Simulation summary

4H-SiC in P63mc, Mg on Si's site next to N on C's site, 4H polytype, charge 0, spin 1/2, on the hexagonal site of C and the quasi-cubic site of Si, about C1 symmetry, nucleus: Mg with 3 C at 2.06 to 2.18 Å and 1 N at 2.07 Å, part of the defect, 2.18 Å from the atom with the most spin
functional: DD-PBE0 on HSE06 geometries
remark: the isotropic part lacks core polarization
isotropic ²⁵Mg hyperfine coupling a: 5.74 MHz
axial ²⁵Mg hyperfine coupling b (A∥ = a + 2b): -3.19 MHz

(0001) surface of β-Si$_{3}$N$_{4}$ bearing 6.0 NH$_{2}$ and 6.0 NH per square nanometer, band of the wag of NH2 bonded to Hf and Si (mixed with the Si-N stretch of NH2 bonded to Hf and Si; the 4th highest in wavenumber of 4 such; one mode per cell) at the reacting site after the step N-H* + HfI4 → N-HfI3* + HI, 1.5 nm² cell
functional: r2SCAN+rVV10
remark: not checked against measurements; the product may have lower forms; less sure, as it couples to atoms that were held
infrared intensity (per cell, field normal to the surface): 3.0 km/mol

ZrF$_{4}$ (β polymorph), ($\bar{1}$11) surface, reaction Zr* + 4 F* + 3 Si(CH3)3(OCH3)(g) → Zr vacancy + ZrF(OCH3)3(g) + 3 SiF(CH3)3(g) at a top Zr atom (originally bonded to 6 F), 1.80 nm² cell
functional: ωB97M-V//r2SCAN+rVV10
remark: r2SCAN+rVV10 missed its lab check on which materials etch
overall reaction energy per atom removed: 2.48 eV

bare Si0.5Ge0.5(100), with buckled dimers (p(2×2)), C atom (bonded to 3 H and Si; one of 6 alike) of intact adsorbed SiMe3(NHSiMe3), coverage 0.82 per nm²
functional: HSE06 ΔSCF on r2SCAN+rVV10 geometries
remark: its lab check passed, but had no case like this; one random arrangement of the alloy
core-level C 1s binding energy (from the vacuum level of the adsorbate-free surface, calibrated to one measured line): 289.71 eV

V_O near the HfO$_{2}$/GaN(0001) interface, 0.8 Å into the amorphous HfO2 from interface 1, the Ga face, (0001), of GaN against HfO2, total charge +2, reaction: H in the O vacancy + H on a nearby anion → the vacancy + H2
functional: r2SCAN + transition-state theory with a kT/h prefactor
remark: one path at one site in one model; may include a change elsewhere in the stack; not checked against measurements
log10 of the zero-point-corrected reverse rate per second (at 125 °C): 9.7
log10 of the zero-point-corrected reverse rate per second (at 400 °C): 11.3

indium phosphide, H$_\text{i}$-N$_\text{P}$, charge +1, atom: In with 1 N at 2.25 Å and 3 P at 2.54 to 2.58 Å, 2.3 Å from the defect
functional: r2SCAN ΔSCF
remark: such values missed their lab check, which had only other elements; one k-point can split like atoms by about 0.3 eV
core-level In 3d binding-energy shift (relative to the perfect crystal): 0.41 eV
initial-state part of the In 3d shift (relative to the perfect crystal): 0.30 eV
final-state (screening) part of the In 3d shift (relative to the perfect crystal): 0.11 eV

otherwise H-covered Ge(001)-2×1, reaction SiCl4(g) → SiCl3* + Cl* (dissociative adsorption; SiCl3 goes to the Ge atom and Cl to the Sn atom) at neighbouring atoms of two dimers in one row (bare Ge and bare Sn), 2.56 nm² cell
functional: r2SCAN+rVV10
remark: not checked against measurements
adsorption energy before reaction (negative if bound): -0.45 eV
reaction energy (from the separated reactants to the product): -1.80 eV

hydroxylated bixbyite Y2O3(111), with 3.1 bridging OH per nm², surface Y atom (bonded to 5 O, and to O of the adsorbate; 1.5 Å below the adsorbate-free surface's top heavy atom; one of 2 alike) beside reacted hexafluoroacetylacetone (enol) (split into C5HF6O2 (on Y) and H (on O)), coverage 0.52 per nm²
functional: HSE06 ΔSCF on r2SCAN+rVV10 geometries
remark: its lab check passed, but had no case like this; other products may be lower; less sure for a transition metal in a compound
core-level Y 3d5/2 binding-energy shift (relative to the substrate's own line): 0.34 eV

metal–ferroelectric–metal stack (P4mm PbZr$_{0.5}$Ti$_{0.5}$O$_{3}$ (001) film, CoAl (001) electrodes with Co termination, short-circuited), 17 cation planes thick, ending in (Zr,Ti)O2, ordered alloy, CsCl-type CoAl strained to fit the film, abrupt single-domain model, planes counted from the interface that the polarization points away from
functional: r2SCAN+rVV10
remark: not checked against measurements
mean cation Bader charge in cation plane 1: 2.37 e
mean cation Bader charge in cation plane 2: 1.41 e
mean cation Bader charge in cation plane 3: 2.46 e
mean cation Bader charge in cation plane 4: 1.40 e
mean cation Bader charge in cation plane 5: 2.46 e
mean cation Bader charge in cation plane 6: 1.40 e

orthorhombic Hf$_{0.5}$Zr$_{0.5}$O$_{2}$ MIM structure (W(001) electrodes, O excess of 6.0 atoms/nm²), Zr atom (bonded to 6 O at 2.03 to 2.25 Å and 1 F at 2.09 Å; bonded to the added F; 3.2 Å into the orthorhombic Hf0.5Zr0.5O2 from the electrode's outer plane that the polarization points towards) at interstitial F (2.5 Å into the orthorhombic Hf0.5Zr0.5O2 from the electrode's outer plane that the polarization points towards) in a stack
functional: LAK ΔSCF on r2SCAN geometries
remark: atoms' shifts narrowly missed their lab check; one small model of the interface; the stack has a lower, rebuilt form; includes a wider rearrangement of the stack; a final state screened by an electron from the metal, up to 1 eV under the poorly screened one; the oxide's binding energies are probably too high
difference of the Zr 3d binding energy from that of gaseous ZrF4 (the solid's counted from the Fermi level, and the gas's from the vacuum level): -9.02 eV

wurtzite AlN in P63mc, Zn on Al's site next to interstitial H, charge +1, spin 1/2, about Cs symmetry, nucleus: H with 1 N at 1.01 Å and 1 Zn at 1.85 Å, part of the defect, 2.64 Å from the atom with the most spin
functional: PBEsol on HSE06 geometries
isotropic ¹H hyperfine coupling a: 0.38 MHz
axial ¹H hyperfine coupling b (A∥ = a + 2b): 1.31 MHz
net spin on the atom (in its Voronoi cell): 0.000 electrons

hydroxylated α-quartz SiO$_{2}$(0001) (9.7 geminal OH/nm²), C atom (in a molecule with no bond to the surface; bonded to 2 O and C) of intact adsorbed acetic acid, coverage 0.70 per nm²
functional: HSE06 ΔSCF on r2SCAN+rVV10 geometries
remark: its lab check passed, but had no case like this; less sure, as electrons probably drifted into a level that the hole pulls down
core-level C 1s binding energy (from the vacuum level of the adsorbate-free surface, calibrated to one measured line): 295.87 eV

gas-phase silylation Ni(Me-amd)2 + Si2H6 → Ni(Me-amd)(SiH3) + SiH3N(C(CH3)(NCH3))(CH3), Me-amd: N,N'-dimethylacetamidinate
functional: transition-state theory with Eckart tunneling on PBE0-D3(BJ)//ωB97X-D3(BJ)
remark: not checked against measurements; needs a change of spin, so may be far slower; another path, which needs no crossing of spins, may set the rate; a far lower saddle may exist; another path may be far faster
log10 of the rate constant in cm³ molecule⁻¹ s⁻¹ (100 °C, triplet path, high-pressure limit): -20.5
log10 of the rate constant in cm³ molecule⁻¹ s⁻¹ (200 °C, triplet path, high-pressure limit): -19.3
log10 of the rate constant in cm³ molecule⁻¹ s⁻¹ (300 °C, triplet path, high-pressure limit): -18.4
log10 of the rate constant in cm³ molecule⁻¹ s⁻¹ (400 °C, triplet path, high-pressure limit): -17.7

antipolar orthorhombic (Pbca) HfO$_{2}$ co-doped with 6.25 cat.% Al and 6.25 cat.% Ta, clamped to the polar phase's (001) plane at 0% biaxial strain, in its own lowest orientation, one quasi-random Hf28Al2Ta2O64 cell
functional: DFT-PBEsol
remark: not checked against measurements
shortest edge of the pseudocubic cell: 4.981 Å
middle edge of the pseudocubic cell: 5.001 Å
longest edge of the pseudocubic cell: 5.230 Å

amorphous Ga-Zn-O with Ga:Zn = 2:1, Ga atom (with a share of the trapped electrons; neighbours O at 1.88 and 1.89 Å; nearest metal Ga at 2.59 Å; 4.17 Å from the defect) at interstitial H (charge -1; as a hydroxyl; nearest metals Ga at 2.2 Å, Ga at 2.2 Å, Zn at 2.4 Å, Ga at 2.9 Å and Ga at 3.1 Å)
functional: HSE06 ΔSCF on r2SCAN geometries
remark: not checked against measurements; a learned potential made the glass; metals trap two of the electrons; without the cell's charged background, about 0.2 eV higher per unit of positive charge
core-level Ga 2p binding-energy shift (relative to its element's mean in the defect-free film): -0.32 eV

amorphous InGaZnO4, O atom (bonded to 2 In and 1 Ga; 3.54 Å from the defect) at an O vacancy holding one H (charge -1; as H on metal; the missing O was bonded to 2 Ga and 1 Zn; nearest metals Ga at 1.4 Å, Zn at 1.9 Å, Ga at 2.3 Å, Ga at 3.0 Å and Zn at 3.4 Å)
functional: DFT-r2SCAN
remark: not checked against measurements; a learned potential made the glass; it may ionize in a larger cell; metals trap two of the electrons, and in HSE06 such forms are almost never as stable as charge +1; without the cell's charged background, about 0.2 eV higher per unit of positive charge; with the core hole its sign may differ
initial-state O 1s binding-energy shift (relative to its element's mean in the defect-free film): -0.37 eV
initial-state O 1s binding-energy shift (relative to the same atom without the defect): 0.10 eV

reactant complex of the gas-phase ligand exchange Ni(acac)2 + AlI3 → Ni(acac)I + Al(acac)I2, triplet; acac: acetylacetonate
functional: ωB97M-V//ωB97X-D3(BJ)
remark: not checked against measurements; a ground state's spin is unsure
enthalpy at 298 K relative to the separated reactants: -135.0 kJ/mol

monoclinic hafnium oxide in P2$_{1}$/c, monoclinic, N$_\text{i}$-Ti$_\text{Hf}$, charge 0, spin 1/2, about C1 symmetry, nucleus: N with 1 O at 1.32 Å, 1 Ti at 2.04 Å and 2 Hf at 2.24 to 2.45 Å, part of the defect and with the most spin
functional: DFT-HSE06
remark: this charge is never the stable one
net p spin on the atom (in its PAW sphere): 0.374 electrons

alpha-alumina, Si$_\text{Al}$-N$_\text{O}$, in its lowest form at each charge
functional: DD-r2SCAN
remark: not checked against measurements
relaxation volume (charge 0): -0.9 Å³
slope of the formation energy with tensile biaxial strain in the (001) plane (charge 0): 22 meV/%
slope of the formation energy with tensile strain under uniaxial stress along [100] (charge 0, minimum over orientations): -1 meV/%
slope of the formation energy with tensile strain under uniaxial stress along [100] (charge 0, maximum over orientations): 21 meV/%

an O vacancy near the interface of amorphous Al2O3 on amorphous SiO2, 0.5 Å into the amorphous Al2O3 from interface 2
functional: HISS
remark: one site in one model; shallow levels aren't counted; includes a wider rearrangement of the stack; a lower structure may be missing
stable charge with the Fermi level at the VBM of amorphous Al2O3: 2 e

cleavage of Si-O in Si(OH)$_{3}$-OB(OH)$_{2}$ (cluster model for borosilicate glass) by HF$_{2}$⁻/NH$_{4}$⁺ in aqueous media, 3 further explicit waters, etchant at 1 mol/L, its parts already together, associative path
functional: ωB97M-V/SMD//B3LYP-D4
remark: this method missed its lab check; the change with temperature is unreliable
Gibbs energy barrier at 80 °C (largest rise from the reactants or any minimum reached first): 49.9 kJ/mol
log10 of the Eyring rate per bond in s⁻¹ (80 °C, 1 mol/L of preassociated etchant): 5.5

the aqueous oxidation of the Si-Si bond of Si(SiH3)F2-SiH3 (a cluster model of silicon) by HO2⁻, 1 further explicit water, etchant at 1 mol/L, multistep oxidation
functional: ωB97M-V/SMD//B3LYP-D4
remark: this method missed its lab check; the change with temperature is unreliable; with so few waters the barrier may be far off
Gibbs energy barrier at 80 °C (largest rise from the reactants or any minimum reached first): 28.1 kJ/mol
log10 of the Eyring rate per bond in s⁻¹ (80 °C, 1 mol/L of etchant): 8.7

NiClI···SiH$_{2}$ClI product complex formed by gas-phase ligand exchange between NiCl$_{2}$ and SiH$_{2}$I$_{2}$, triplet
functional: r2SCAN-D4//ωB97X-D3(BJ)
remark: not checked against measurements
enthalpy at 298 K relative to the separated reactants: -81.5 kJ/mol

amorphous Ga-Zn-O with Ga:Zn = 1:5, O atom (neighbours Ga at 1.81 Å (which has 4 O), Ga at 1.86 Å (3 O), Zn at 1.98 Å (4 O); 3.56 Å from the defect) at an O vacancy holding one H (charge 0; as H on metal; the missing O was bonded to 1 Ga and 3 Zn; nearest metals Zn at 1.6 Å, Ga at 1.9 Å, Zn at 2.3 Å, Zn at 2.3 Å and Ga at 3.2 Å)
functional: DFT-r2SCAN
remark: not checked against measurements; a learned potential made the glass; it may ionize in a larger cell; this form is never the stable one in HSE06
isotropic ¹⁷O hyperfine coupling: -65.7 MHz
principal ¹⁷O hyperfine value (smallest in size): -55.9 MHz
principal ¹⁷O hyperfine value (middle in size): -56.4 MHz
principal ¹⁷O hyperfine value (largest in size): -84.9 MHz